Computed values

When an O atom (in O2S; bonded to S) of reacted SO2 (inserted into a surface Si-O bond) on amorphous SiO2 with 4.1 OH groups/nm² (0.69 nm⁻² coverage) is calculated with r²SCAN on r²SCAN+rVV10 geometries (remark: one small patch, and a learned potential made the glass; the surface is metastable, as it has a lower form; other products may be lower), the ground-state Bader charge of O is -1.29 e, the Bader charge on O in the core-hole state, including the charge of the hole is -0.72 e and the extra electrons in the adsorbate's Bader volumes with the core hole relative to the ground state (overestimate of charge transfer) is 0.25.

We ran r2SCAN on P on O's site in monoclinic HfO2 (P21/c) (charge +1, on the O site with 3 Hf at 2.04 to 2.14 Å) and found that its Bader charge of one O atom 2.1 Å from the defect center is -1.37 e, its average Bader charge of 2 Hf atoms 2.3 Å from the defect center is 2.49 e, its Bader charge of one Hf atom 2.7 Å from the defect center is 2.61 e, its Bader charge of one O atom 2.7 Å from the defect center (lower value of the 2 types at that distance) is -1.36 e, its q_Bader(O) for one atom 2.7 Å from the defect center (higher of 2 distinct values at this distance) is -1.29 e and its Bader charge of one O atom 2.8 Å from the defect center is -1.31 e.

We ran r²SCAN on r²SCAN+rVV10 geometries on an O atom (in CO2; bonded to C; accepting 2 H bonds from O) of reacted CO2 (turned into CHO3 (with OH from the slab, on Al)) on amorphous Al2O3 with 7.2 OH groups/nm² (0.90 nm⁻² coverage) (remark: one small patch, and a learned potential made the glass; the surface is metastable, as it has a lower form; other products may be lower) and found that its ground-state Bader charge of O is -1.25 e, its Bader charge on O in the core-hole state, including the charge of the hole is -0.69 e and its extra electrons in the adsorbate's Bader volumes with the core hole relative to the ground state (overestimate of charge transfer) is 0.29.